amorphous Al2O3 surface at a coverage of 7.2 F atoms per nm², C atom (bonded to 2 F and C; C-F 1.30 Å, C-C 1.34 Å) of intact adsorbed hexafluorobutadiene, coverage = 0.90/nm2 by r2SCAN+rVV10 (remark: one small patch, and a learned potential made the glass; the surface is metastable, as it has a lower form) -> vertical distance above the highest heavy atom of the adsorbate-free surface 0.4 Å
uncovered (0001) face of ruthenium, band of the symmetric Pt-C stretch of CH3 bonded to Pt (one mode per cell) at the reacting site after the step Pt(MeCp)Me3 → C9H15Pt* + H* (Pt(MeCp)Me3 dissociates at a C-H bond of the ring's methyl), 1.0 nm² surface cell by r2SCAN+rVV10 (remark: such values missed their lab check in r2SCAN+rVV10; the product may have lower forms) -> band position (harmonic approximation) 576 cm⁻¹, harmonic frequency of the deuterated isotopologue (D replacing H) 527 cm⁻¹
C substituting for Si close to the interface between SiO2 and 4H-SiC(11-20), 0.6 Å from interface 2 in a-SiO2, coordinated by 1 C and 3 O by TASK (remark: one site in one model; involves a charge that breaks a bond of the interface's own; its depth differs with its charge; the same calculation in HSE06 missed its lab check) -> Hubbard U of the defect level, U_eff, with q = -1 as the middle charge state 0.36 eV
zinc-blende GaP (F-43m), N on P's site next to S on P's site, charge 0, spin 1/2, about Cs symmetry, nucleus: N with 4 Ga at 2.03 to 2.05 Å, part of the defect, 2.05 Å from the atom with the most spin by HSE06 (remark: this charge is never the stable one) -> p-projected spin magnetization within the atom's PAW sphere 0.022 electrons
BMe3 adsorbed on bare monoclinic ZrO2(-111), adsorbed as the whole molecule, 0.75 per square nanometre by ωB97M-V//r2SCAN+rVV10 (remark: not checked against measurements) -> ΔE_ads (negative means binding) -1.47 eV
Cl elimination from adsorbed SiCl2F2 to adsorbed SiClF2 on Si-terminated ZrSi2(021) (lattice axes c < a < b) by harmonic transition-state theory on RPBE//rev-vdW-DF2 (remark: DFT didn't follow the whole path) -> log10 of the reverse rate coefficient in s⁻¹ per surface site at 300 °C, for unit coverages of the reacting species -1.4, common logarithm of the reaction probability per molecule striking the surface from the gas at 300 °C -10.9
baddeleyite-type hafnium oxide, C_O-Sr_Hf pair, charge -1, spin 1/2, on the O site with 3 Hf at a mean 2.08 Å, about C1 symmetry, nucleus: Sr with 6 O at 2.27 to 2.48 Å, part of the defect, 2.86 Å from the atom with the most spin by r2SCAN on HSE06 geometries (remark: the isotropic part lacks core polarization) -> isotropic HFC of ⁸⁷Sr 2.85 MHz, b(⁸⁷Sr) (hyperfine convention A∥ = a + 2b) -0.33 MHz
individual Hf atom on an uncovered TaC(100) substrate by r2SCAN+rVV10 (remark: this method missed its lab check on barriers) -> Ea for hopping along the fast-diffusion direction 0.176 eV
tetragonal (P42/nmc) ZrO2 with Y on 3.12% of the cation sites and V on 3.12% of the cation sites, stress-free, one quasi-random Zr30YVO64 cell by HSE06 on r2SCAN+rVV10 geometries (remark: not checked against measurements) -> energy of the highest filled state with respect to the polar Pca2_1 phase's, with the anions as the alignment reference -0.21 eV, CBM relative to the polar Pca21 phase's CBM, anion-aligned 0.71 eV
WC (tungsten carbide) (#187), free-standing (0001) nanofilm (thickness 0.71 nm), 5 atomic layers, W-terminated on both sides, ordered Cl adlayer of 6.8 atoms/nm² on the top surface by PBEsol on rescaled r2SCAN geometries (remark: not checked against measurements; the adsorbed atoms are so close that they probably repel and overlap) -> adsorption energy per Cl atom relative to ½ Cl2 (negative = bound, no ZPE) -2.63 eV
RhSi (rhodium silicide) (#62), V_Rh–Cl complex, Cl coordinated by 4 Si and 1 Rh, vacancy formation energy included, Cl from HCl releasing H2, removed Rh referenced to elemental Rh by RPBE on rescaled r2SCAN geometries (remark: not checked against measurements) -> energy of solution ΔE_sol (ZPE not included) 5.15 eV, E_sol incl. r2SCAN ZPE 5.15 eV
a-InZnO (In:Zn = 1:1), In atom (bonded to 5 O; to 6 O without the defect; 2.27 Å from the defect) at an O vacancy holding one H (charge +1; as H on metal; the missing O was bonded to 3 In and 1 Zn; nearest metals Zn at 1.8 Å, In at 2.2 Å, In at 2.3 Å, In at 2.8 Å and In at 2.9 Å) by HSE06 on r2SCAN geometries (remark: such values missed their lab check, which had only other elements; a learned potential made the glass) -> ¹¹⁵In nuclear quadrupole coupling constant (C_Q) -172 MHz
N diffusion along the Σ11 (113)[1-10] symmetric tilt grain boundary in fcc Au by RPBE (remark: the same calculation in r2SCAN missed its lab check) -> energy of the segregated solute minus that at its most stable site in bulk Au -0.26 eV
amorphous In-Ga-Zn oxide (In:Ga:Zn = 1:2:1), Ga atom (with a share of the trapped electrons; neighbours O at 1.88, 1.92 and 1.98 Å; nearest metal Ga at 2.47 Å; 1.63 Å from the defect) at an O vacancy (charge 0; the missing O was bonded to 1 In and 2 Ga; nearest metals Ga at 1.6 Å, Ga at 1.6 Å, In at 2.9 Å, Ga at 3.1 Å and Zn at 3.1 Å) by r²SCAN (remark: a learned potential made the glass) -> sphere-projected s population difference for the same atom (defective minus defect-free) 0.11
Si diffusion along the Σ7 (321)[-111] symmetric tilt grain boundary in bcc Mo by PBEsol (remark: the same calculation in r2SCAN missed its lab check) -> ΔE_sub of Si relative to the most stable Si state there 0.00 eV, energy of the Si–vacancy pair on the Mo lattice sites above the Si ground-state configuration there 1.29 eV, ΔE of the Si interstitial or interstitialcy vs. the most stable Si configuration there 0.91 eV
a-GaZnO (Ga:Zn = 1:1), O atom (bonded to 3 Ga; 2.50 Å from the defect) at interstitial H (charge -1; as H on metal; nearest metals Zn at 1.6 Å, Ga at 2.1 Å, Ga at 2.4 Å, Zn at 3.0 Å and Zn at 3.1 Å) by r²SCAN (remark: not checked against measurements; a learned potential made the glass; usually not the lowest form at this charge; without the cell's charged background, about 0.2 eV higher per unit of positive charge; with the core hole its sign may differ) -> initial-state O 1s core-level shift (CLS) from the mean O binding energy in the defect-free film 0.28 eV, O 1s binding energy shift in the initial-state approximation, relative to the same atom without the defect -0.22 eV
the gas-phase dissociation GaH(NMe2)⁺ → GaH + NMe2⁺ (rearranged) by ωB97M-V//ωB97X-D3(BJ) (remark: not checked against measurements) -> energy of dissociation at 0 K 0.76 eV
alpha-quartz silica (#154), Ga_Si-S_O pair, lowest formation energy configuration for each q by DD-r2SCAN (remark: depends on the cell's size; not checked against measurements) -> pressure coefficient of the energy separation from the VBM up to the (+1/0) level 203 meV/GPa, shift per unit pressure of the (+1/0) trap depth measured from the conduction band edge, EC − ET -74 meV/GPa
wurtzite zinc oxide (#186), Ag_Zn-Li_i pair, charge +1, spin 1/2, about Cs symmetry, nucleus: O with 4 Zn at 1.94 to 1.98 Å, 4.55 Å from the atom with the most spin by r2SCAN on HSE06 geometries -> ¹⁷O quadrupole coupling constant 0.24 MHz, site spin magnetisation (Voronoi-cell integration) 0.016 electrons
Ga2O3 in the amorphous state, Ga atom (bonded to 4 O at 1.84 to 1.86 Å) (the lower in coupling of 2 such), non-defective cell, melt-quench realization 7 by HSE06 on r2SCAN geometries (remark: such values missed their lab check; a learned potential made the glass) -> ⁷¹Ga QCC (C_Q) 11.1 MHz
bare (101) surface of anatase TiO2, F atom (bonded to Cl) of intact adsorbed ClF3, coverage = 0.86/nm2 by r2SCAN ΔSCF on r2SCAN+rVV10 geometries (remark: its lab check passed, but had no case like this; at best metastable, as a reacted form is lower; less sure, as electrons probably drifted into a level that the hole pulls down) -> binding energy Eb of the fluorine 1s level with respect to the vacuum level of the surface without adsorbates (calibrated to one measured line) 690.75 eV
a Si dangling bond (backed by two Si and one O) near the interface of Al-doped HfO2/SiO2 on Si(001), 0.4 Å into the Si from interface 4, the lower (001) face of Si against SiO2, total charge 0, reaction: Si• + H2 → Si-H + H by HSE06 (remark: one path at one site in one model; the released atom ends up bonded, not free; an end point may not be fully relaxed; this method missed its lab check) -> backward barrier 0.94 eV
In-Ga-Zn oxide (amorphous, 3:1:1 metal atomic ratio), Zn atom (bonded to 5 O; 2.91 Å from the defect) at interstitial H (charge +1; as a hydroxyl; nearest metals In at 2.5 Å, Ga at 2.6 Å, Zn at 2.6 Å, In at 2.6 Å and In at 2.7 Å) by HSE06 on r2SCAN geometries (remark: such values missed their lab check; a learned potential made the glass; the sign means little, as η is near 1) -> electric quadrupole interaction constant C_Q(⁶⁷Zn) 10.3 MHz
Cu(iPr-amd) + O → Cu(CH3CH(CH2)NC(CH3)NCH(CH3)CH3) + OH in the gas phase, iPr-amd: N,N'-diisopropylacetamidinate by PW6B95-D3(BJ)//ωB97X-D3(BJ) (remark: the same calculation in ωB97M-V missed its lab check on activation energies; the saddle lies below the separated products) -> activation enthalpy ΔH‡ at 298 K for the triplet pathway from isolated reactants -200.1 kJ mol⁻¹
OsAl (#221), Hf solute, chemical-potential range limited by precipitation of the pure elements or by vacancies forming spontaneously, without other compounds as competing phases by RPBE on r2SCAN geometries (remark: the same calculation in r2SCAN missed its lab check; this route is in doubt) -> equilibrium activation energy for diffusion by the Os vacancy mechanism, relative to its most stable site (Os-rich limit) 5.13 eV, activation energy for Os-vacancy-mediated diffusion at equilibrium under Al-rich conditions, referenced to the most stable site 3.22 eV
antipolar orthorhombic (Pbca) HfO2 with Y on 6.25% of the cation sites and H on 3.12% of the anion sites, stress-free, one quasi-random Hf30Y2O62H2 cell by PBEsol (remark: not checked against measurements) -> min(apc, bpc, cpc) 5.005 Å, bpc (apc ≤ bpc ≤ cpc) 5.065 Å, longest cell edge in the pseudocubic setting 5.226 Å
Si (Fd-3m) with O on 3.12% of the Si sites (1.5×10²¹ cm⁻³), periodic array of neutral dopants, at the undoped r2SCAN lattice, site symmetry mm2, no spin-orbit coupling by LAK on r2SCAN geometries (remark: not checked against measurements; the host is distorted throughout the cell) -> calculated centre of gravity of the impurity band in the band gap above the top of the valence band 0.98 eV, calculated E_min − E_VBM for the impurity band in the gap 0.78 eV, calculated high-energy edge of the impurity band in the forbidden gap, measured from the top of the valence band 1.32 eV, electron occupancy of the impurity band in the bandgap 0.0 %, O-projected weight of the in-gap impurity band 2 %, proportion of the impurity-induced gap states on the oxygen atom's nearest neighbours 50 %
β-Si3N4(0001) with 6.0 F and 6.0 NH per nm², etch step (*N)2SiF2 + HCl(g) → (*N)SiClF2 + *NH (HCl breaking the Si-N back bond; once the site has reacted with 1 HF; the site also has a dative bond to *NH2), 1.50 nm² cell by r2SCAN+rVV10 (remark: other bonds change too) -> ZPE(product) − ZPE(separated reactants) 0.11 eV
adlayer of CN on Al-terminated D023-ZrAl3(110), supercell area of 1.47 nm² by rev-vdW-DF2 -> work function at a coverage of 0.7 per nm² 4.39 eV, average Bader charge per adsorbate at a coverage of 0.7 nm⁻² -1.14 e, work function at a coverage of 2.7 per nm² 4.67 eV, average Bader charge per adsorbate at a coverage of 2.7 nm⁻² -2.38 e
antipolar Pbca phase of Hf0.5Zr0.5O2 with La substituted on 12.5% of the cation sites and 3.12% of the O sites vacant for charge compensation, epitaxially strained to the (111) plane of the polar phase at +2% biaxial strain, in its own lowest-energy orientation, single Hf14Zr14La4O62 SQS by r²SCAN (remark: not checked against measurements) -> min(apc, bpc, cpc) 5.143 Å, bpc (apc ≤ bpc ≤ cpc) 5.214 Å, longest cell edge in the pseudocubic setting 5.333 Å
4H-SiC (P63mc), Zn on Si's site, 4H polytype, hexagonal (h) Si site, charge -2 by r2SCAN + T-matrix (remark: not checked against measurements; the defect's scattering is probably a little low; a charged defect's resonance can depend on the cell's size) -> frequency of the lowest phonon-scattering resonance, sharp or broad, determined from scattering phase shifts 5.5 THz
InP (indium phosphide) (#216), Ti_In at the P core of the 30° Shockley partial dislocation, Burgers vector 1/6⟨112⟩, line along ⟨110⟩, glide plane (111), core structure: glide set, with its core atoms paired along the line, one defect per 16.7 Å of line by r²SCAN (remark: not checked against measurements) -> (+1/0) transition level above the bulk valence band maximum for the defect at the dislocation core 0.60 eV, bulk defect level (+1/0) above Ev 0.66 eV